When Na$_{2}$Mg$_{2}$AlP$_{3}$O$_{12}$ (space group C2, No. 5) (element: Na) is calculated with a learned potential, harmonic, on a structure that the potential relaxed and DFT didn't, the wavenumber of the lowest-lying q = 0 optical phonon computed with an ML potential (negative for an unstable mode) is 69 cm⁻¹, the highest zone-centre mode wavenumber from an ML force field neglecting LO/TO splitting is 1195 cm⁻¹, the lowest vibrational wavenumber among modes that double the unit cell (machine-learned force field, negative when imaginary) is 16 cm⁻¹ and the highest phonon frequency from a machine-learned interatomic potential is 1232 cm⁻¹.

We ran r²SCAN on the (001) facet of TaCuSi (space group Pnma, No. 62) and found that its surface energy per unit area is 2.48 J/m².

We ran r²SCAN on the (0001) facet of Mg$_{2}$AgB$_{2}$ (space group R$\bar{3}$m, No. 166) and found that its surface energy per unit area is 1.02 J/m².

When MnFeGe2 (space group P21) (double counting: fixed, bands: r2scan, kelvin: 600) is calculated with r²SCAN+DMFT at 600 K with a fixed double counting, paramagnetic, with an assumed rate for phonons, the DMFT resistivity at 600 K is 237 μΩ·cm.

When MgCo2O4 (space group Fd-3m) is calculated with r²SCAN+U, the volume is 9.4 Å^3/atom.

We ran r²SCANh on AgAlSi$_{2}$As$_{4}$ (space group I$\bar{4}$, No. 82) and found that its electronic contribution to the dielectric constant is 11.02, its frequency of the lowest-lying optic mode at the zone centre is 66 cm⁻¹ and its highest zone-centre vibrational frequency including the LO shift is 415 cm⁻¹.

When the (10$\bar{1}$4) facet of NaScS$_{2}$ (space group R$\bar{3}$m, No. 166) is calculated with r²SCAN, the surface energy per unit area is 0.48 J/m².

When the (110) facet of aluminium antimonide (space group Pm$\bar{3}$n, No. 223) is calculated with r²SCAN, the surface energy per unit area is 0.39 J/m².

We ran r²SCAN on the (10$\bar{1}$0) facet of TlAlO$_{3}$ (space group P6$_{3}$/mmc, No. 194) and found that its surface energy per unit area is 0.66 J/m².

We ran r²SCAN+rVV10 on the (010) facet of GeIrSe (space group P2$_{1}$/c, No. 14) and found that its surface energy per unit area is 1.56 J/m².

We ran r²SCAN's bands with HSE06's correction to the gap (with spin-orbit coupling) on ZrRuTe (space group F-43m) (temperature: 900, carriers: holes, doping: 19) and found that its computed band-gap energy (incl. SOC) is 1.75 eV.

We ran r²SCAN+U on FeTi$_{3}$Nb$_{2}$O$_{12}$ (space group Pmna, No. 53) and found that its volume is 11.0 Å^3/atom.